DFT results

compound  symmetry  system  method  remark  result
regular Al–O linkage near the interface of an amorphous Al$_2$O$_3$ film on a bixbyite In$_2$O$_3$(001) surface  -  0.4 Å into the amorphous Al2O3 from interface 1, total charge 0, reaction: Al-O + H2O → Al-OH + H-O  HISS  one path at one site in one model; the bonds that change differ from those named; an end point may not be fully relaxed; the path dips below its start; not checked against measurements  initial-state energy relative to the isolated neutral site and gas-phase H$_2$O 0.16 eV
isolated neutral F–Y diatomic system  -  different orbitals for different spins, lowest state found  scalar-relativistic r²SCAN  -  N↑ − N↓ at 1.1 Å separation 0.00; N↑ − N↓ at 1.2 Å separation 0.00; N↑ − N↓ at 1.3 Å separation 0.00; N↑ − N↓ at 1.4 Å separation 0.00; N↑ − N↓ at 1.5 Å separation 0.00; N↑ − N↓ at 1.6 Å separation 0.00
Al(iPr-amd)(CH3) adsorbed on Co(0001)  -  iPr-amd: N,N'-diisopropylacetamidinate  RPBE//rev-vdW-DF2  the same calculation in rev-vdW-DF2 missed its lab check  energy of formation from Al(s), CH$_4$(g), NH$_3$(g) and H$_2$(g) 8.37 eV
amorphous InGaZnO$_4$ with a low mass density of 5.24 g cm⁻³  -  Ga atom (bonded to 4 O at 1.80 to 1.90 Å), pristine, quenched model 3  LAK on r²SCAN geometries  such values missed their lab check; a learned potential made the glass  quadrupole interaction constant C_Q of the ⁷¹Ga nucleus 19.3 MHz
fluorinated α-Al$_2$O$_3$(0001) with 10.2 F/nm²  -  reaction Al(CO)* + 3 F* → Al vacancy + AlF3(CO)(g) at a top Al atom (originally bonded to 3 F and 3 O), reconstructed surface, 1.37 nm² cell  rev-vdW-DF2//r²SCAN+rVV10  not checked against measurements; the starting site has a lower form; the surface has many rebuilt forms, and lower ones may exist  desorption energy (E$_{des}$) of the etch product 4.18 eV
dehydrated amorphous SiO$_2$ with strained, exposed Si sites and 1.4 free OH/nm²  -  C atom (bonded to H, C and N; one of 2 alike) of intact adsorbed 1,3-dimethylimidazol-2-ylidene, θ = 0.69 nm⁻²  r²SCAN ΔSCF on r²SCAN+rVV10 geometries  not checked against measurements; one small patch, and a learned potential made the glass; the surface is metastable, as it has a lower form  core-level C 1s binding-energy shift (relative to C bonded to H, C and N in gaseous IMe) 1.47 eV; initial-state part of the C 1s shift (relative to C bonded to H, C and N in gaseous IMe) 2.11 eV; final-state (screening) part of the C 1s shift (relative to C bonded to H, C and N in gaseous IMe) -0.64 eV
AlMe2Cl adsorbed on bare β-Mo2N(001)  -  molecularly adsorbed at 0.69 per nm²  vdW-DF2  the same calculation in r2SCAN+rVV10 missed its lab check; the surface is metastable, as it has a lower form  binding energy relative to ½ (Me2AlCl)2 in the gas phase (negative = more stable than the free molecule) -0.94 eV
the reaction Rh(acac)3(g) → Rh(s) + 27/4 C(s) + 3 CO2(g) + 21/4 CH4(g)  -  acac: acetylacetonate  optB88-vdW//rev-vdW-DF2  this method missed its lab check, putting depositions too far uphill  electronic energy of reaction -4.01 eV; ΔG at 200 °C with each gas at 1 bar -9.11 eV; ΔG at 300 °C with each gas at 1 bar -10.07 eV; ΔG at 400 °C with each gas at 1 bar -11.00 eV
β-Si3N4(0001) with 6.0 OH and 6.0 NH per nm²  -  reaction N-H* + Ru(dmpd)2 → N-Ru(dmpd)* + Hdmpd (Ru(dmpd)2 = bis(2,4-dimethylpentadienyl)ruthenium), 1.50 nm² cell, gas at 10 Pa  transition-state theory on optB88-vdW//r²SCAN+rVV10  r2SCAN+rVV10 missed its lab check on sticking probabilities; a higher saddle may lie on the way; the slab has a lower form; with estimated vibrations  lg(r$_{net}$ / s⁻¹) per site, competing pathways excluded, T = 150 °C -15.3; lg(r$_{net}$ / s⁻¹) per site, competing pathways excluded, T = 250 °C -12.6; lg(r$_{net}$ / s⁻¹) per site, competing pathways excluded, T = 350 °C -10.7; lg(r$_{net}$ / s⁻¹) per site, competing pathways excluded, T = 450 °C -9.3
a shorted capacitor of tetragonal (P4mm) BaTiO3 (001) between Au(001) electrodes  -  17 cation planes thick, ending in TiO2, fcc Au strained to fit the film, abrupt single-domain model  r²SCAN+rVV10  this method missed its lab check; sensitive to the k-mesh; carriers spilled into the film in r2SCAN+rVV10, so barriers and fields reflect a pinned band edge, not the interface; includes any change in the interface's bonding  n-type SBH difference between polarization states (away from minus toward the electrode) 0.17 eV; electron barrier for polarization away from the electrode minus that for polarization toward it, with the difference scaled to a thick film 0.30 eV; effective screening length λ$_{eff}$ 0.038 Å
polar Pca2₁ phase of HfO$_2$ with 6.25 cat.% Bi and compensating vacancies on 1.56% of O sites  -  stress-free, one Hf$_{30}$Bi$_2$O$_{63}$ SQS, homogeneous ferroelectric reversal, oxygen shifting across the cation planes via the Pbcm phase  r²SCAN+rVV10  -  V$_{TS}$ per cation 32.90 Å³; computed band gap (at the transition state) 3.10 eV
SiF2 adsorbed on Ru(0001)  -  -  RPBE//rev-vdW-DF2  the same calculation in rev-vdW-DF2 missed its lab check on binding energies  harmonic free energy of adsorption at 10 Pa and 200 °C -0.98 eV; harmonic free energy of adsorption at 10 Pa and 300 °C -0.73 eV; harmonic free energy of adsorption at 10 Pa and 400 °C -0.49 eV
cubic gallium antimonide (GaSb)  F$\bar{4}$3m  extrinsic (extra-plane) stacking fault on (111), image separation of 57 Å  TASK on r²SCAN geometries  not checked against measurements  computed energy gap E$_g$ of the pristine crystal (no fault) 0.866 eV
*AlCl → *Al + *Cl on the mixed Al/Ni-terminated NiAl(110) surface  -  -  r²SCAN+rVV10//rev-vdW-DF2  the same calculation in rev-vdW-DF2 missed its lab check; the saddle has no imaginary mode on a rigid slab  barrier height from the adsorbed reactant to the transition state 1.29 eV; transition-state energy referenced to the vapour-phase reactant -1.58 eV
CH3CCH3 adsorbed on Si/Ti-terminated C54-TiSi2(131) (axes a < b < c)  -  -  rev-vdW-DF2  this method missed its lab check  formation energy relative to CH$_4$(g) and H$_2$(g) 1.60 eV
I_Nb in Nb(110) (site depth 4.6 Å)  -  -  RPBE on rescaled rev-vdW-DF2 geometries  the same calculation in rev-vdW-DF2 missed its lab check on pure metals  formation energy of substitutional I on the Nb site relative to HI(g) − 1/2 H$_2$(g) and Nb(s) 1.65 eV
anatase TiO2 with 2 Al for Ti and 1 O vacancy in 16 formula units  -  one quasi-random cell, stress-free, space group P1, the ideal anatase cell's axes a ≤ b  GGA-PBEsol  not checked against measurements  unit-cell edge length a 3.732 Å; b-axis lattice constant 3.778 Å; c 9.571 Å; volume per formula unit 33.74 Å³; maximum deviation from 90° of the angles between lattice vectors 0.4 deg
reaction 3/2 Mo(s) + O3(g) → 3/2 MoO2(s)  -  -  optB88-vdW//rev-vdW-DF2  not checked against measurements  electronic energy of reaction -11.21 eV; ΔG at 200 °C with each gas at 1 bar -10.13 eV; ΔG at 300 °C with each gas at 1 bar -9.92 eV; ΔG at 400 °C with each gas at 1 bar -9.71 eV
wurtzite GaN with Ca on 25% of the cation sites and Ti on 25% of the cation sites  -  stress-free, one quasi-random Ga24Ca12Ti12N48 cell, single domain  r²SCAN  not checked against measurements  C$_{11}$ 227 GPa; C$_{12}$ 122 GPa; C$_{13}$ 109 GPa; C$_{33}$ 194 GPa; C$_{44}$ 64 GPa
cleavage of hydrogen from surface-bound CH$_2$OH, with CHOH and H both staying adsorbed, on NbSi$_2$(10$\bar{1}$2) terminated by silicon  -  -  r²SCAN+rVV10//rev-vdW-DF2  the same calculation in rev-vdW-DF2 missed its lab check  barrier height from the adsorbed reactant to the transition state 1.11 eV
one Na atom on free-standing monolayer 1H-WSe2 with O in place of one Se of the upper face  -  -  HSE06+rVV10 on r²SCAN+rVV10 geometries  not checked against measurements  penetration barrier from above, relative to the landing site 5.66 eV; E$_b$(bottom→top) through the sheet, referenced to the landing site 5.18 eV
gas-phase dissociation HfMe(NMe2)2⁺ → HfMe(NMe2)⁺ + NMe2  -  -  ωB97M-V//ωB97X-D3(BJ)  not checked against measurements  dissociation energy at 0 K 4.42 eV
gaseous CO(OH)2  -  name: carbonic acid  r²SCAN-D4//ωB97X-D3(BJ)  this method's mean absolute error is over its lab check's limit  vertical IP 11.30 eV
a-HfO$_2$-coated a-Al$_2$O$_3$  -  Al atom (bonded to 4 O at 1.81 to 2.04 Å; 1.5 Å from the defect's centre; 1.0 Å into the amorphous Al2O3 from the interface) at an O vacancy (charge 0; 1.0 Å into the amorphous Al2O3 from the interface) in a stack  r²SCAN ΔSCF on HSE06 geometries  atoms' shifts narrowly missed their lab check; one small model of the interface; the frozen core made Al's shifts 12% off in test molecules  Al 2p core-level shift with respect to the mean binding energy in the interior of a-Al$_2$O$_3$ without the defect -1.03 eV